Computed values

Ge diffusion along the Σ9 (221)[1-10] symmetric tilt grain boundary in fcc Au | RPBE (remark: the same calculation in r2SCAN missed its lab check) | migration barrier of the Ge_Au–V_Au complex in the [1-10] direction 0.34 eV | migration barrier of the Ge_Au–V_Au complex in the [11-4] direction 0.41 eV | migration energy of the Ge interstitial or interstitialcy along [1-10] 0.33 eV